LaGaO3/NaSbO3 interface, pseudomorphic on SrTiO3(001) by a dielectric-dependent hybrid with spin–orbit coupling -> valence band offset of LaGaO3 with respect to NaSbO3 0.654 eV, calculated band gap of LaGaO3 5.78 eV, calculated band gap of NaSbO3 3.31 eV
4H-SiC channel with an a-Si2Y2O7 dielectric by dielectric-dependent PBE0 (remark: a learned potential made the glass) -> calculated band-gap energy of the gate insulator 7.29 eV